With HSE06-D3//r²SCAN+rVV10, we obtain for adsorbed SiBr4 on a bare α-Al2O3 (0001) surface (non-dissociative adsorption, θ = 0.73 nm⁻²) (remark: not checked against measurements; at best metastable, as a reacted form is lower in r2SCAN+rVV10) an E_ads (negative for stable adsorption) of -1.09 eV. With RPBE-D3//r²SCAN+rVV10, we obtain for AlMe3 adsorbed on bare α-quartz SiO2(0001), closed by siloxane bridges (non-dissociative adsorption, θ = 0.70 nm⁻²) (remark: not checked against measurements) an adsorption energy with respect to half a free trimethylaluminium dimer of -0.04 eV. Calculations on diffusion of the Si self-interstitial along the Σ11 (113)[1-10] symmetric tilt grain boundary in fluorite CoSi2 with DFT-PBEsol (remark: not checked against measurements; the defect's lowest form includes an antisite, and might come apart) yield an E_seg relative to the same defect in bulk CoSi2 (negative = bound) of -0.29 eV. With r²SCAN-D4//ωB97X-D3(BJ), we obtain for the splitting of a free Co(O)H2 molecule into neutral Co(O)H and H fragments (remark: not checked against measurements; the double hybrid and the other functionals disagree; a species has a lower, rearranged form; the neutral has a lower form) a bond dissociation energy (BDE) at 0 K of 1.84 eV. Calculations on an O atom (bonded to 1 In, 1 Ga and 1 Zn at 1.80 to 2.13 Å) in InGaZnO4 in the amorphous phase (non-defective cell, melt-quench realization 7) with DFT (r2SCAN) (remark: such values missed their lab check; a learned potential made the glass) yield a NQCC C_Q for ¹⁷O of 4.26 MHz and a quadrupole asymmetry parameter η of 0.86. With rev-vdW-DF2, we obtain for the sublimation 1/2 Rh2(C3H3N2)2(CO)4(s) → RhC5H3N2O2(g) (C3H3N2 has SMILES c1cn[n-]c1) (molecular crystal, orthorhombic, sp. gr. Pnma, 4 f.u. per unit cell) (remark: this method missed its lab check on differences between like compounds; this functional's sublimation energies depend on the pseudopotentials) a sublimation energy at 0 K without ZPE of 170.6 kJ/mol and a sublimation enthalpy at 298 K, estimated as the static lattice energy magnitude minus 2RT of 165.7 kJ/mol. Calculations on Ni on Mo's site at the 1/2⟨111⟩ screw dislocation in Mo in Im-3m (Burgers vector 1/2⟨111⟩, line along ⟨111⟩, one defect per 8.1 Å of line) with RPBE on PBEsol geometries (remark: the same calculation in r2SCAN missed its lab check in other metals) yield a dislocation binding energy E_b (E_b > 0 means attraction) of 0.85 eV. Calculations on the fcc Cu(111) / Si-terminated fluorite CoSi2(111) junction (lowest layer listed first, 9 and 4 surface cells matched, strain within 0.5%, close-packed rows parallel) with DFT (r2SCAN) (remark: an idealized interface) yield a Q_Bader/A of the lower Cu of -0.5 e/nm² and a net charge per unit area of the upper CoSi2 from Bader analysis of 0.5 e/nm². With ωB97X-D3(BJ), we obtain for gaseous ZrCl2⁺ (doublet, cation of: zirconium dichloride) a distance from central Zr to ligand Cl of 2.250 Å and an angle between two Zr–Cl bonds of 113 °. Calculations on the reaction Cl* + H* → HCl(g) (recombinative desorption) at neighbouring atoms of two dimers in one row (Si-Cl and Si-H) on otherwise hydrogen-terminated silicon (001)-2×1 surface in which the first atom shares its dimer with one carbon atom (A = 2.36 nm² per surface cell) with RPBE//r²SCAN+rVV10 (remark: r2SCAN+rVV10 missed its lab check on barriers; a state with two lone dangling bonds may have a lower, spin-polarized form; the saddle may be that of another motion) yield an activation energy E_a of 2.87 eV, a reverse barrier from the adsorbed products of 0.02 eV and an effective energy barrier including the desorption step (largest climb from any state to any later state) of 2.87 eV. With ωB97M(2)//PBE0-D3(BJ), we obtain for the gas-phase reaction V(NEt2)4 → VH(NEt2)3 + EtN=CHMe (remark: not checked against measurements) a ΔH‡ (298 K), one step of 192.6 kJ/mol. Calculations on a substitutional titanium impurity at the hafnium site in HfZrO4 (hafnium zirconium oxide) in Pc (polar orthorhombic phase, Hf and Zr in alternate (001) planes, charge +2, spin 1, about C1 symmetry, nucleus: Ti with 7 O at 1.90 to 2.21 Å, part of the defect, 2.21 Å from the atom with the most spin) with hybrid DFT (HSE06) (remark: transition-metal guests' couplings missed their lab check; a lower, rearranged state exists; much of the isotropic part may be the PAW potential's error; the orbital term is left out, and may be large) yield a ⁴⁷Ti hyperfine matrix eigenvalue with the smallest absolute value of 3.30 MHz, a principal value of A(⁴⁷Ti) with the second-largest magnitude of 3.45 MHz, a ⁴⁷Ti hyperfine matrix eigenvalue with the largest absolute value of 3.71 MHz and a core-polarization (CP) term of the ⁴⁷Ti contact hyperfine interaction of -1.55 MHz. With r²SCAN+rVV10, we obtain for the reaction [C4H7O]* + MoO2Cl2 → Cl* + [C4H7O]MoO2Cl* at a full inhibitor layer of butanal (bound by butanal → C4H7O* + ½ H2; 4.0 per nm²) on bare W(110) (1.48 nm² cell) (remark: not checked against measurements; a higher saddle may lie on the way) a transition-state energy referenced to the reactants at infinite separation of -0.64 eV and a barrier height measured from the adsorbed state of 0.98 eV. Calculations on the aqueous cleavage of the Ge-N bond of Ge(OH)3-NHGeH3 (a cluster model of germanium oxynitride) by OH⁻ (with 3 extra explicit water molecules and 1 M etchant, via an associative route) with LC-ωPBE-D3(BJ)/SMD//B3LYP-D4 (remark: this method missed its lab check) yield a Gibbs free energy of the third intermediate (adduct) relative to the separated reactants at 25 °C of 14.7 kJ/mol, a G(TS4) − G(separated reactants) for Ge-N cleavage at 25 °C of 20.2 kJ/mol and a G(product complex) − G(separated reactants) at 25 °C of -10.1 kJ/mol. Calculations on a Ga atom (neighbours O at 1.80, 1.83 and 1.84 Å; nearest metal Ga at 2.51 Å; 4.83 Å from the defect) with the most spin in its sphere at an O vacancy holding one H (charge 0; as H on metal; the missing O was bonded to 3 Ga; nearest metals Ga at 1.7 Å, Ga at 1.8 Å, Ga at 2.4 Å, Ga at 3.4 Å and Ga at 3.7 Å) in amorphous Ga-Zn oxide (Ga:Zn = 5:1) with DFT (r2SCAN) (remark: a learned potential made the glass; this form is never the stable one in HSE06) yield a s-projected atomic spin population (PAW sphere) of 0.059 electrons, an on-site p spin magnetisation within the PAW radius of 0.111 electrons and a d-projected spin population within the atomic PAW sphere of 0.017 electrons. With transition-state theory on optB88-vdW//r²SCAN+rVV10, we obtain for the reaction O-H* + MoO2(acac)2 → O-MoO2(acac)* + Hacac (MoO2(acac)2 = bis(acetylacetonato)dioxomolybdenum) on a-Ta2O5 with a surface OH coverage of 4.7 per nm² (1.27 nm² supercell, gas pressure 10 Pa) (remark: r2SCAN+rVV10 missed its lab check on sticking probabilities; a higher saddle may lie on the way; a lower path may exist; one patch of a glass that a learned potential made; the slab has a lower form) an Arrhenius activation energy for reaction from the adsorbed state (250 °C) of 0.15 eV, a lg(k/s⁻¹) for the reaction starting from the adsorbed state, 250 °C of 11.3, a log10 of the reverse rate constant in s⁻¹ at 250 °C of 9.3 and a log10 of the probability of reaction per gas-surface collision at 250 °C of 0.0. Calculations on an O atom (neighbours In at 2.11 Å (which has 7 O), In at 2.13 Å (5 O), In at 2.17 Å (4 O), In at 2.27 Å (7 O); 2.96 Å from the defect) at an O vacancy (charge +1; the missing O was bonded to 3 In and 1 Ga; nearest metals In at 2.1 Å, In at 2.2 Å, In at 2.5 Å, Ga at 3.2 Å and Ga at 3.2 Å) in amorphous InGaO_x (In/Ga = 1/1) with LAK on r²SCAN geometries (remark: not checked against measurements; a learned potential made the glass; this form is never the stable one in HSE06) yield a ¹⁷O isotropic hyperfine coupling constant of -77.0 MHz, a principal value of A(¹⁷O) with the smallest magnitude of -66.0 MHz, a ¹⁷O hyperfine principal value (intermediate in magnitude) of -66.0 MHz and a largest-magnitude principal value of the ¹⁷O hyperfine tensor of -99.0 MHz. Calculations on h-BN-like Al0.75Sc0.25N with 8.33% In substitution on the cation sublattice, layers constrained to be planar (stress-free, Al32Sc12In4N48 SQS supercell, one configuration) with DFT (LDA) (remark: not checked against measurements) yield an a lattice parameter of 3.410 Å and a c-axis lattice parameter of 4.272 Å. Calculations on the surface reaction CH2CCH2(ads) + O(ads) → CH2CCH(ads) + OH(ads) on Ru(10-11) with r²SCAN+rVV10//rev-vdW-DF2 (remark: not checked against measurements) yield a ΔE of reaction with adsorbates at infinite separation of 0.04 eV. Calculations on YNi2Si2 (yttrium nickel silicide) in I4/mmm (Fuchs–Sondheimer p = 0, no grain-boundary scattering, averaged over orientations) with r²SCAN + SOC + a Boltzmann size-effect model (remark: not checked against measurements; its bulk resistivity comes from a calculation that missed its lab check) yield a ρ(295 K) of a square wire, w = h = 5 nm of 40.2 micro-ohm cm, a ρ(295 K) of a square wire, w = h = 10 nm of 29.0 micro-ohm cm, a ρ(295 K) of a square wire, w = h = 20 nm of 23.3 micro-ohm cm and a ρ(295 K) of a square wire, w = h = 50 nm of 20.0 micro-ohm cm. With RPBE//rev-vdW-DF2, we obtain for a (101) slab of NbAl3 intermetallic in I4/mmm (outer planes as cut: Al/Nb/Al/Al at depths of 0.0/0.9/1.8/2.6 Å, axes: 3.8 × 3.8 × 8.6 Å) (remark: not checked against measurements) an electron work function of 4.23 eV. Calculations on (Al,Ge):Hf0.5Zr0.5O2, tetragonal P42/nmc, 12.5% Al plus 6.25% Ge cation-site substitution with compensating vacancies on 3.12% of O sites (stress-free, Hf13Zr13Al4Ge2O62 SQS supercell, one configuration) with r²SCAN+rVV10 (remark: not checked against measurements; the tetragonal cell is distorted, and is tetragonal only on average) yield a minimum pseudocubic lattice parameter of 5.018 Å, an intermediate edge length of the pseudocubic cell of 5.021 Å and a longest pseudocubic axis of 5.179 Å. Calculations on H loss from SiHN(CH3)2* to give SiN(CH3)2* and H* on the Si-terminated (10-11) facet of hexagonal-phase MoSi2 with rev-vdW-DF2 (remark: not checked against measurements) yield a ΔE of reaction with adsorbates at infinite separation of -0.24 eV. Calculations on O vacancy with added H near the amorphous Al2O3/amorphous InGaZnO4 interface (at a depth of 0.4 Å in amorphous Al2O3 from interface 2) with hybrid DFT (HSE06) (remark: one site in one model; includes a wider rearrangement of the stack; an unsure charge correction; a lower structure may be missing; the passivant doesn't stay bonded at the defect; not checked against measurements) yield a binding energy versus interstitial H 5.2 Å into amorphous Al2O3, positive if bound, p-type limit with E_F at the a-InGaZnO4 VBM of 0.68 eV and a H dissociation energy to interstitial H 5.2 Å into a-Al2O3, E_F at the CBM of a-InGaZnO4 of 0.68 eV. Calculations on the gas-phase reaction FeCp2 → FeCp + Cp with a collision-limit estimate on ωB97M(2)//PBE0-D3(BJ) (remark: not checked against measurements; far from the other functionals; a ground state's spin is unsure) yield a log10 of an upper bound on the high-pressure rate constant in s⁻¹ at 200 °C of -44.7, a log10 of an upper bound on the high-pressure rate constant in s⁻¹ at 300 °C of -32.9 and a log10 of an upper bound on the high-pressure rate constant in s⁻¹ at 400 °C of -24.6. Calculations on Co-doped monoclinic ZrO2 (P21/c) with Co on 6.25% of cation sites and charge-compensating vacancies on 3.12% of O sites (stress-free, Zr30Co2O62 SQS supercell, one configuration) with DFT-PBEsol (remark: not checked against measurements) yield a direction-averaged optical permittivity of 5.35. With rev-vdW-DF2, we obtain for TaCl* dissociation to Ta* and Cl* on the Al-terminated Al3Ta(110) surface (remark: this method missed its lab check) a transition-state energy relative to the adsorbed reactant of 0.92 eV. With PBEsol on rescaled r²SCAN geometries, we obtain for a free-standing 0.21 nm thick (100) film of Cu3Al in Pmmn (with the a axis shorter than b, 1 atomic layer, 300 K, current along [001]) (remark: not checked against measurements) a ballistic Landauer conductance per width of 4.21 G₀/nm, a G_ballistic/A of 1.56 ×10¹⁵ S/m², a ballistic G/A as a fraction of the bulk value of 1.63 and a conductivity relative to bulk at the same constant relaxation time of 1.95. Calculations on wurtzite AlN co-doped with Ca (16.7% of cation sites) and Zr (16.7% of cation sites) ((0001)-oriented film at +1% biaxial strain, single Al32Ca8Zr8N48 special quasirandom structure, monodomain) with DFT (LDA) (remark: not checked against measurements) yield a stiffness tensor element c11 of 260 GPa, a stiffness tensor element c12 of 133 GPa, a stiffness tensor element c13 of 119 GPa, a stiffness tensor element c33 of 188 GPa and a stiffness tensor element c44 of 85 GPa. Calculations on a substitutional nitrogen atom in Si-I with hybrid DFT (HSE06) (remark: this method missed its lab check) yield a most positive thermodynamically stable charge state of 1 e and a lowest stable charge state of -1 e. Calculations on the bond scission of adsorbed SiClN(CH3)2 that gives N(CH3)2* and SiCl* on the Si-terminated (10-12) surface of NbSi2 with optB88-vdW//rev-vdW-DF2 (remark: the same calculation in rev-vdW-DF2 missed its lab check) yield a transition-state energy relative to the adsorbed reactant of 0.41 eV. With r²SCAN+rVV10, we obtain for Ca/Hf co-doped rocksalt GaN with 4.17% Ca and 4.17% Hf on the cation sites (stress-free, Ga44Ca2Hf2N48 SQS supercell, one configuration) a volume per cation site of 19.32 Å3.